| crystal | space group | system | functional | result | experimental value |
|---|---|---|---|---|---|
| AuGaO2 | P63/mmc | - | WC | D(E) averaged from about 0.4 eV below to about 0.4 eV above EF 0.066 states/eV per atom | - |
| Y3In2N5 | Immm | - | MACE-MPA-0 (machine-learned potential) | heat of formation -0.94 eV per atom | - |
| HfTiN2 | P4/mmm | neutral antisite titanium on the hafnium sublattice, 32-atom cell, μi = μi(pure element) | PET-OMAD-S (machine-learned potential) | energy of formation -0.04 eV | - |
| BaSrTi2O6 | Fm-3m | - | hybrid DFT (HSE06) | calculated E_gap 3.19 eV | Ba0.5Sr0.5TiO3 (alloy, Pm-3m): optical gap = 3.05 eV (film, spin-coated at 5500 rpm on Si, annealed at 850 C, Tauc plot from reflectance) |